DFT results

GGA-PBEsol predicts that BaPbRu2O6 [P3m1, #156] (remark: doubtful: the cell and its end members may not have kept one structure) has an energy relative to the composition-weighted average of BaRuO3 and PbRuO3 in their P63mc forms of 6.077 meV per atom.